RuO(Me-amd)* → Ru(Me-amd)* + O* on Ru(0001), Me-amd: N,N'-dimethylacetamidinate by optB88-vdW//rev-vdW-DF2 (remark: this method puts whole depositions too far uphill) → reaction energy with each species adsorbed separately -0.22 eV
amorphous HfO2 slab (OH density 6.7 nm⁻²) after MoOCl4 → MoOCl3(ads) + Cl(ads), reaction MoOCl3* + H2 → MoHOCl2* + HCl, supercell area 1.19 nm², p_gas = 10 Pa by transition-state theory on HSE06-D3(BJ)//r2SCAN+rVV10 (remark: not checked against measurements; a lower path may exist; one patch of a glass that a learned potential made; other bonds change too; the precursor's own reaction is doubtful; the reference surface relaxed to a lower form) → log₁₀ of the net reaction rate per surface site (s⁻¹) at 150 °C, side reactions ignored -11.9, log₁₀ of the net reaction rate per surface site (s⁻¹) at 250 °C, side reactions ignored -9.1, log₁₀ of the net reaction rate per surface site (s⁻¹) at 350 °C, side reactions ignored -7.3, log₁₀ of the net reaction rate per surface site (s⁻¹) at 450 °C, side reactions ignored -5.9